Calculated properties

Calculations on Sc2GaN3 in I4/mmm (P = 9 GPa) with hybrid DFT (HSE06) yield a theoretical Eg of 1.43 eV.
With GAM, we obtain for IrCuAl2 in P4/mmm a heat of formation of -0.53 eV atom⁻¹.
With DFT (r2SCAN), we obtain for GeSiC2 in P-4m2 (P = 10 GPa) a theoretical Eg of 1.78 eV.
With DFT (r2SCAN), we obtain for ScInS2 in P6_3/mmc a lowest optical-branch frequency at the BZ center (negative for an imaginary mode) of 30.62 cm^-1.
Calculations on Al3GaC2O2 in Fmm2 (uniaxially strained by -0.8% along [010]) with hybrid DFT (HSE06) yield a theoretical min. direct gap of 2.291 eV, an E(ε) − E(0) of 0.544 meV atom⁻¹ and a σ (uniaxial, tension positive) of -1.912 GPa.
Calculations on MgCu2SnSeTe3 in Cm with mBJ yield a direction-averaged hole mass mh (harmonic mean) of 0.345 m_0.
With DFT (LDA), we obtain for MoGe2 in P6222 a theoretical Eg of 0.00 eV. As measured, MoGe2 (phase not stated) has a band gap of 0 eV (metallic, no gap).
With PET-OMAD-S+D3(BJ) (machine-learned potential), we obtain for WMo3S8 in P-6m2 a heat of formation of -1.08 eV atom⁻¹.
With hybrid DFT (HSE06), we obtain for BaInSi2Ge in Imm2 a theoretical Eg of 0.00 eV.
With DFT-PBEsol, we obtain for AgAlSiSe4 in I-4 (uniaxially strained by -1% along [001]) an E(ε) − E(0) of 0.215 meV atom⁻¹ and a σ (uniaxial, tension positive) of -0.285 GPa.
With MS2, we obtain for Mg3YCu4 in P4/mmm (remark: doubtful: it includes the strain energy of another functional's geometry) a heat of formation of -0.06 eV atom⁻¹.
With DFT (r2SCAN), we obtain for ZrRhPt in P6_3/mmc a phonon-limited basal-plane resistivity at 300 K of 40.80 uOhm cm, a 300 K lattice-scattering resistivity along c of 36.02 uOhm cm, an electron-phonon coupling strength λ of 0.517 and an average distance an electron travels between collisions at 300 K of 4.686 nm.
Calculations on Cd2HfO4 in C2/m (+1.5% (001) biaxial strain) with DFT-PBEsol yield a lowest optical-branch frequency at the BZ center (negative for an imaginary mode) of 52.56 cm^-1.
Calculations on AuBr in C2/m (lattice fixed to that of AuI) with DFT (LDA) (remark: without LO-TO splitting) yield an ω_max(Γ) of 225 cm^-1.
With DFT (r2SCAN), we obtain for bromellite (BeO) (-1.5% (11-20) biaxial strain) an E(ε) − E(0) of 5.338 meV atom⁻¹ and a ⟨σ∥⟩ (tension positive) of -7.887 GPa.
Calculations on Mg3CdO4 in P-6m2 (lattice fixed to that of Mg3ZnO4) with HSE06+BSE yield an EB of the lowest-lying direct exciton of 0.542 eV, an excitation energy of the lowest-lying bright excitonic state of 2.763 eV and a RI at 589 nm (incl. excitons) of 1.893.